Simulation summary

ThB2C in R-3m, P substituting for B, 1 in 12; r2SCAN+D3(BJ); electronic density of states near the Fermi level (within about 0.4 eV) 0.306 states/eV per atom
ordered In0.5Ga0.5Sb in P3m1, trigonal, (11-20) face, 4.5 Å thick; DFT (LDA); theoretical Eg 1.34 eV; vs lab value: bulk In0.5Ga0.5Sb (alloy, F-43m): band gap 0.43 eV
Sb2Se2Te, atomically thin sheet; HSE03; theoretical largest eigenvalue gap in the neighborhood of the Fermi level 1.116 eV; theoretical ε(lowest unoccupied) − ε(highest occupied) 1.116 eV
Ag3PS4 in Pmn21, orthorhombic, (100) face, 11.3 Å thick; DFT-PBE (remark: doubtful: it includes the strain energy of another functional's geometry); surface energy σ 0.22 J/m^2
ordered Mg0.5Zn0.5O, thin (110)-oriented layer, approximately 8 Å thick, {100} in cubic notation; PBE0@PBE; E_vac − E_VBM 6.31 eV
MgZn5O6 in P2; optB88-vdW; theoretical largest eigenvalue gap in the neighborhood of the Fermi level 1.101 eV; theoretical ε(lowest unoccupied) − ε(highest occupied) 1.101 eV
Ta3TiSi8 in C222, orthorhombic, arsenic substituting for silicon (AsSi) (next to 5 Si, 3 Ta and 2 Ti), doped with 6.25% arsenic; LAK; electronic density of states near the Fermi level (within about 0.4 eV) 0.263 states/eV per atom
Hf3O8 in Cmmm, orthorhombic, (010) face, 5.6 Å thick; DFT-PBE; electronic density of states near the Fermi level (within about 0.2 eV) 1.079 states/eV per atom
In3P2As in Imm2, orthorhombic; HSE06@PBE; theoretical Eg 1.09 eV
CsAgO in I4/mmm, tetragonal; DFT-PBEsol; incompressibility 25 GPa
PtPd2Ni3Si3 in Amm2, orthorhombic, (010) face, 10.6 Å thick; PET-OMAD-S (machine-learned potential); surface energy σ 1.96 J/m^2
AuBi2, thin (111)-oriented layer, ca. 8 Å thick; DFT-PBEsol; work function 4.11 eV